cadmium tetraphosphide (CdP4) in #92 was studied in DFT (LDA), where its average electron effective mass equals 0.88 m0.

Zn2SSe in #8 (shear strain of +3.6% between the [001] and [010] directions) was studied in DFT-PBEsol (remark: doubtful: the differences between the cells may be largely numerical noise or rounding), where its average electron effective mass equals 0.13 m0.

Within DFT-PBEsol, InGa4AlN6 in #156 (uniaxial ε_[0001] = -3%, ε⊥ = 0) is found to have an average electron effective mass of 0.19 m0.

Within DFT-PBEsol, Mg2Zn3S4Se in #160 (uniaxial ε_[11-20] = +4.5%, ε⊥ = 0) is found to have an average electron effective mass of 0.17 m0.